Relaxed structures from a DFT study of the reaction Mo(CH2CHCH2)Cp(CO)2* → MoCp(CO)2* + CH2CHCH2* on Mo(321) precovered with 1.8 CH2CHCH2 per nm²

They can include metastable forms and reference structures, such as a clean host or a free molecule. Learned potentials proposed many of the starting structures, and made any amorphous part.

A slab (C9H15Mo99), relaxed in rev-vdW-DF2 with the first 45 atoms held:
123
Lattice="13.6343 0 0 -5.9991 12.2436 0 0 0 25" pbc="T T F"
Mo 0 0 6
Mo 2.363 1.36 6
Mo 4.727 2.721 6
Mo 7.09 4.081 6
Mo 9.453 5.442 6
Mo -1.818 6.802 6
Mo 0.545 8.162 6
Mo 2.909 9.523 6
Mo 5.272 10.883 6
Mo 9.271 0.291 6.841
Mo 11.635 1.652 6.841
Mo 0.364 3.012 6.841
Mo 2.727 4.373 6.841
Mo 5.09 5.733 6.841
Mo 7.453 7.093 6.841
Mo -3.818 8.454 6.841
Mo -1.454 9.814 6.841
Mo 0.909 11.175 6.841
Mo 4.908 0.583 7.683
Mo 7.272 1.943 7.683
Mo 9.635 3.304 7.683
Mo -1.636 4.664 7.683
Mo 0.727 6.025 7.683
Mo 3.09 7.385 7.683
Mo 5.454 8.745 7.683
Mo 7.817 10.106 7.683
Mo -3.454 11.466 7.683
Mo 0.545 0.875 8.525
Mo 2.909 2.235 8.525
Mo 5.272 3.595 8.525
Mo 7.635 4.956 8.525
Mo 9.998 6.316 8.525
Mo -1.272 7.677 8.525
Mo 1.091 9.037 8.525
Mo 3.454 10.397 8.525
Mo 5.817 11.758 8.525
Mo 9.817 1.166 9.366
Mo 12.18 2.526 9.366
Mo 0.909 3.887 9.366
Mo 3.272 5.247 9.366
Mo 5.636 6.608 9.366
Mo 7.999 7.968 9.366
Mo -3.272 9.328 9.366
Mo -0.909 10.689 9.366
Mo 1.454 12.049 9.366
Mo 3.082 0.106 10.227
Mo 5.456 1.475 10.216
Mo 7.825 2.835 10.214
Mo 10.185 4.196 10.209
Mo -1.093 5.558 10.206
Mo 1.27 6.912 10.222
Mo 3.646 8.281 10.227
Mo 6.008 9.648 10.219
Mo -5.267 11.005 10.223
Mo 3.472 3.129 11.046
Mo 1.659 9.928 11.046
Mo 12.4 0.422 11.073
Mo 1.121 1.783 11.079
Mo 5.842 4.502 11.067
Mo 8.213 5.859 11.059
Mo -3.065 7.222 11.065
Mo -0.696 8.582 11.076
Mo 4.029 11.302 11.073
Mo 8.005 0.682 11.884
Mo 10.363 2.068 11.918
Mo -0.887 3.429 11.907
Mo 1.454 4.778 11.886
Mo 3.814 6.123 11.886
Mo 6.194 7.5 11.926
Mo 8.548 8.866 11.883
Mo -2.723 10.224 11.879
Mo -0.36 11.55 11.888
Mo 3.712 0.989 12.745
Mo 6.046 2.345 12.735
Mo 8.357 3.706 12.784
Mo 10.734 5.062 12.763
Mo -0.519 6.427 12.765
Mo 1.846 7.797 12.759
Mo 4.179 9.132 12.762
Mo 6.548 10.498 12.775
Mo -4.703 11.894 12.847
Mo 12.838 1.286 13.508
Mo 1.653 2.616 13.502
Mo 3.995 3.987 13.491
Mo 6.394 5.334 13.492
Mo 8.717 6.681 13.482
Mo -2.571 8.065 13.473
Mo -0.211 9.444 13.472
Mo 2.176 10.808 13.5
Mo 4.571 12.131 13.499
Mo 10.899 2.903 14.242
Mo -0.386 4.281 14.245
Mo 6.737 8.321 14.249
Mo -4.583 9.588 14.233
Mo 6.107 0.209 14.294
Mo 8.532 1.448 14.322
Mo 1.872 5.632 14.294
Mo 4.338 6.867 14.309
Mo -2.166 11.133 14.316
C 0.954 0.743 14.913
C -4.333 11.73 15.346
H -0.062 0.764 15.429
H 1.522 1.626 15.364
H 4.545 3.906 15.526
C 5.138 4.888 15.466
H 2.716 10.734 15.549
C 3.318 11.708 15.485
H 6.198 4.651 15.722
H -5.09 10.985 15.75
H 4.372 11.462 15.745
C 7.305 0.711 16.203
H 2.568 5.126 16.246
C 3.12 6.121 16.19
C -3.108 11.811 16.156
C 8.744 0.539 16.3
C 4.557 5.951 16.287
H 0.754 11.96 16.272
H 3.198 0.57 16.483
H 6.842 1.447 16.872
H 2.653 6.854 16.86
H -3.019 11.053 16.945
H 9.343 1.028 17.073
H 5.155 6.448 17.055
